Simulation summary

Calculations on ZnScO2 in Pc, #7 with r2SCAN yield a formation energy per atom of -2.74 eV atom⁻¹.
Calculations on Mg4Cu3Zn11 in C2/m, #12 with r2SCAN yield a formation energy per atom of -0.15 eV atom⁻¹.
Calculations on Ag2MgSiSe4 in I-4 with HSEsol yield a formation energy per atom of -0.63 eV atom⁻¹.
With r2SCAN, we obtain for MnNi4Al6 in Immm, #71 a formation energy per atom of -0.53 eV atom⁻¹.
Calculations on CaTi2O4 in Pnma, #62 with r²SCAN+U yield a formation energy per atom of -3.27 eV atom⁻¹.
With r²SCAN+rVV10, we obtain for Y2PtP2S in Pm a formation energy per atom of -1.57 eV atom⁻¹.
With r2SCAN, we obtain for Ti3Ni3As in Pmm2, #25 (without spin polarization) a formation energy per atom of -0.64 eV atom⁻¹.
Experiment gives V2O5 (orthorhombic, Pmmn) a formation enthalpy of -1551 kJ/mol (298 K). Calculations on vanadium(V) oxide in Cm, #8 with r²SCAN+rVV10 yield a formation energy per atom of -2.47 eV atom⁻¹.
With r²SCAN+rVV10, we obtain for InGa3Sb4 in P-43m, #215 a formation energy per atom of -0.01 eV atom⁻¹.
With r²SCAN+U, we obtain for TlNiInI6 in P-1, #2 a formation energy per atom of -0.55 eV atom⁻¹.
Calculations on ZrMnSi in Pnma, #62 with r2SCAN yield a formation energy per atom of -0.77 eV atom⁻¹.
Experiment gives LaPO4 (monoclinic, P21/c) a formation enthalpy of -1912.5 kJ/mol (298 K). With r2SCAN, we obtain for lanthanum orthophosphate in P2_13, #198 a formation energy per atom of -3.22 eV atom⁻¹.